Simulation summary

With HSE06, we obtain for Ga-site As (As_Ga) in zincblende GaSb an As–Sb nearest-neighbour bond length for charge +2 of 2.70 Å and an off-center distance of the As dopant, charge state +2 of 0.04 Å.